{"formula": "CuScSeSrTe2", "sg": "Cmcm", "xc": "r²SCAN+rVV10", "average Sr vibrational frequency ωav [cm-1]": 101, "average Cu vibrational frequency ωav [cm-1]": 113, "average Sc vibrational frequency ωav [cm-1]": 174, "average Te vibrational frequency ωav [cm-1]": 105, "average Se vibrational frequency ωav [cm-1]": 143}
{"formula": "copper iron oxide (CuFe5O8)", "sg": "F-43m", "xc": "r²SCAN+U", "arithmetic mean of the phonon frequencies [cm-1]": 342, "Debye characteristic temperature from the first moment of the phonon spectrum [K]": 656, "maximum phonon gap [cm-1]": 0, "zero-point energy [meV per atom]": 63.6, "constant-volume specific heat (Cv, 298 K) [J/(g K)]": 0.581}